Simulation summary

Formula & Method & Remark & Result \\
\hline
Ru(0001) surface reaction step Zn(C2H5)(s) + RuCl4(s) → Zn(C2H5)Cl(s) + RuCl3(s), with (s) denoting an adsorbed surface species & harmonic transition-state theory on RPBE//rev-vdW-DF2 & DFT didn't follow the whole path; a reactant or product has no intact minimum & log10 of the forward rate coefficient in s⁻¹ per surface site at 200 °C, for unit coverages of the reactants -12.5; log10 of the forward rate coefficient in s⁻¹ per surface site at 300 °C, for unit coverages of the reactants -8.0; log10 of the forward rate coefficient in s⁻¹ per surface site at 400 °C, for unit coverages of the reactants -4.8 \\
Mo(110) surface reaction step MoO2Cl2(s) + BH2(s) → MoO2Cl(s) + BH2Cl(s), with (s) denoting an adsorbed surface species & harmonic transition-state theory on rev-vdW-DF2 & this method missed its lab check on barriers; no saddle was found on the path & log10 of the forward rate coefficient in s⁻¹ per surface site at 200 °C, for unit coverages of the reactants 1.0; log10 of the forward rate coefficient in s⁻¹ per surface site at 300 °C, for unit coverages of the reactants 3.1; log10 of the forward rate coefficient in s⁻¹ per surface site at 400 °C, for unit coverages of the reactants 4.6; log₁₀(k_−1/s⁻¹), reverse step, per site with θ = 1 for each reacting adsorbate, T = 300 °C 8.6 \\